Computed values

Compound; Symmetry; System; Theory; Remark; Result
Sr3NiV2O9; P-3m1; -; PBE+U; -; formation energy from the elements -2.7 eV atom⁻¹
ordered Ba0.5Sr0.5ZrO3; Amm2; -1.5% biaxial strain parallel to (010); PBE; -; average of the two in-plane principal stresses (tension taken as positive) -4.598 GPa
Co3Mn4NaO12; Im-3; -; r2SCAN; -; maximum spin magnetic moment on a single atom 3.330 μB
Sn3C2Si; Cm; -; PBEsol; -; formation energy from the elements 0.6 eV atom⁻¹
YAlO3; P3m1; -; PBE; -; "hole conductivity effective mass (directional harmonic mean) 1.377 mₑ; polycrystalline shear modulus in the Voigt-Reuss-Hill approximation 42.33 GPa; Hill-averaged Young's modulus 106.9 GPa; C11 254.2 GPa; C12 97.43 GPa"
InBCO; -; 2D form; HSE06; -; calculated smallest direct gap 2.018 eV
ordered ZnSe0.5Te0.5; P3m1; -; PET-MAD-S 1.6 (machine-learned potential); -; "polycrystalline shear modulus in the Voigt-Reuss-Hill approximation 26.05 GPa; Hill-averaged Young's modulus 67.10 GPa; C11 88.71 GPa; C12 36.87 GPa; C13 29.26 GPa; C33 107.2 GPa"
SiO2; P6222; -1.5% uniaxial strain along [1-100]; PBE; doubtful; hole conductivity effective mass (directional harmonic mean) 2.946 mₑ
InTe; -; sheet; PBE+D3(BJ); -; calculated smallest direct gap 1.719 eV
MnCuP; P4/nmm; +2.4% [100] uniaxial strain; WC; -; magnetic moment per atom 0.0 Bohr magnetons per atom
ordered Hf0.5Zr0.5O2; P2_1/m; -1.5% biaxial strain parallel to (010); PBE; -; atomic volume 11 Å³ per atom
Ge3SSeTe; P3m1; -2.25% biaxial strain parallel to (11-20); HSE06@PBE; doubtful: the k-points may have missed a band edge, or a crossing of bands; calculated electronic band gap 0.5 eV